| crystal | space group | system | theory | remark | result |
|---|---|---|---|---|---|
| Ti2AlC | P63/mmc | Cl trapped at a vacancy of C, Cl next to 6 Ti, including the vacancy's formation, Cl taken from Cl2 gas, removed C referred to the pure element | r2SCAN+rVV10 on rescaled r2SCAN geometries | not checked against measurements | solution energy (without zero-point energy) 1.46 eV; solution energy (with zero-point energy from r2SCAN) 1.51 eV |
| an extra Mo atom in amorphous SrTiO3 | - | charge +1, Fermi level at mid-gap, mean over cells' lowest sites | PBEsol on r2SCAN geometries | not checked against measurements; a learned potential made the glass | solution energy (against bulk Mo) 1.64 eV; solution energy (against a free Mo atom) -5.48 eV |
| RhSi | Pnma | Ga on Rh's site, rich limits set by the pure elements or spontaneous vacancies, ignoring other compounds | r²SCAN | not checked against measurements | solution energy (Rh-rich, Ga from bulk Ga) 2.40 eV; solution energy (Si-rich, Ga from bulk Ga) 0.70 eV |
| TaN | P-62m | Cu on N's site | optB86b-vdW on r2SCAN geometries | not checked against measurements; may not be converged with the cell's size | solution energy (against bulk Cu and N2) 7.28 eV |
| iridium interstitial in amorphous Zn2SiO4 | - | charge state -1, EF at midgap, averaged over the lowest-energy site of each cell | DD-PBE0 on r2SCAN geometries | not checked against measurements; a learned potential made the glass | solution energy (against a free Ir atom) -1.58 eV |
| tungsten semicarbide | No. 162 | substitutional Ga on the W site | PBEsol on r2SCAN geometries | not checked against measurements | solution energy (against bulk Ga and bulk W) 1.69 eV |
| Ru2Al3 | No. 139 | substitutional La on the Al site, most stable of the symmetry-inequivalent sites | RPBE on r2SCAN geometries | not checked against measurements | solution energy (against bulk La and bulk Al) 3.09 eV |
| iridium monosilicide | No. 62 | substitutional Ta on the Si site, rich limits from the elemental reference phases or the onset of spontaneous vacancy formation, neglecting secondary compound phases | PBEsol on r2SCAN geometries | not checked against measurements | solution energy (Ir-rich, Ta from bulk Ta) 0.05 eV; solution energy (Si-rich, Ta from bulk Ta) 1.51 eV |
| ditantalum nitride | No. 162 | interstitial He, preferred site, He(g) reference state | RPBE on rescaled r2SCAN geometries | not checked against measurements | solution energy (without zero-point energy) 4.90 eV; solution energy (with zero-point energy from r2SCAN) 5.00 eV |
| Ti2AlN | No. 194 | substitutional In on the Ti site | optB86b-vdW on r2SCAN geometries | not checked against measurements | solution energy (against bulk In and bulk Ti) 3.69 eV |
| Ta5N6 | No. 193 | interstitial Cd | RPBE on r2SCAN geometries | not checked against measurements | solution energy (against bulk Cd) 4.69 eV |
| Ta4N5 | I4/m | interstitial V | RPBE on r2SCAN geometries | not checked against measurements | solution energy (against bulk V) 0.54 eV |
| an extra Zn atom in amorphous Ni50Ta50 | - | relaxed from the largest voids, mean over sites | r²SCAN | not checked against measurements; a learned potential made the glass | solution energy (against bulk Zn) 0.68 eV; solution energy at the easiest hop's saddle (against bulk Zn) 1.90 eV |
| trinickel silicide | No. 221 | substitutional Ca on the Ni site, rich limits from the elemental reference phases or the onset of spontaneous vacancy formation, neglecting secondary compound phases | optB86b-vdW on r2SCAN geometries | not checked against measurements | solution energy (Ni-rich, Ca from bulk Ca) 2.66 eV; solution energy (Si-rich, Ca from bulk Ca) 2.06 eV |
| Ta2C | P-3m1 | Sc on Ta's site | r²SCAN | not checked against measurements | solution energy (against bulk Sc and bulk Ta) 0.37 eV |
| zirconium monocarbide | No. 225 | substitutional Sb on the Zr site | r²SCAN | not checked against measurements | solution energy (against bulk Sb and bulk Zr) 6.61 eV |
| dinickel silicide | No. 62 | substitutional Co on the Si site, rich limits from the elemental reference phases or the onset of spontaneous vacancy formation, neglecting secondary compound phases | PBEsol on r2SCAN geometries | not checked against measurements | solution energy (Ni-rich, Co from bulk Co) 0.36 eV; solution energy (Si-rich, Co from bulk Co) 2.23 eV |
| ZrSi2 | Cmcm | F trapped at a vacancy of Zr, F next to 1 Si, host Si displaced off the lattice sites, including the vacancy's formation, F taken from F2 gas, removed Zr referred to the pure element | r²SCAN | not checked against measurements | solution energy (without zero-point energy) 1.49 eV; solution energy (with zero-point energy) 1.52 eV |
| niobium trialuminide | No. 139 | substitutional Si on the Al site, most stable of the symmetry-inequivalent sites | optB86b-vdW on r2SCAN geometries | not checked against measurements | solution energy (against bulk Si and bulk Al) 0.20 eV |
| vanadium | No. 229 | interstitial F, minimum-energy position, CN = 6 (F–V), via dissociation of HF into dissolved F and free H2 | r2SCAN+rVV10 on rescaled r2SCAN geometries | not checked against measurements; run without spin, though r2SCAN would give the crystal moments | solution energy (without zero-point energy) 0.23 eV; solution energy (with zero-point energy from r2SCAN) 0.18 eV |
| nickel interstitial in amorphous As2Se3 | - | charge state +1, EF at midgap, averaged over the lowest-energy site of each cell | PBEsol on r2SCAN geometries | not checked against measurements; a learned potential made the glass; the guest binds to a flaw of the glass in some cells | solution energy (against bulk Ni) 0.05 eV; solution energy (against a free Ni atom) -5.40 eV |
| tungsten carbide | No. 187 | interstitial Cl, lowest-energy site, Cl kicks out C and occupies its site, Cl coordinated by 6 W and 9 C, host C displaced off-lattice, Cl referenced to gas-phase Cl2 | r²SCAN | not checked against measurements; the small cell strains the interstitial, raising its energy | solution energy (without zero-point energy) 8.57 eV; solution energy (with zero-point energy) 8.63 eV |
| iridium interstitial in amorphous SnO2 | - | charge state -1, EF at midgap, averaged over the lowest-energy site of each cell | DD-PBE0 on r2SCAN geometries | not checked against measurements; a learned potential made the glass; charge or spin leaves the guest in some cells; an electronic state is unsure | solution energy (against a free Ir atom) -3.96 eV |
| cobalt interstitial in amorphous GeO2 | - | charge state +1, EF at midgap, averaged over the lowest-energy site of each cell | DD-PBE0 on r2SCAN geometries | not checked against measurements; a learned potential made the glass | solution energy (against a free Co atom) -3.45 eV |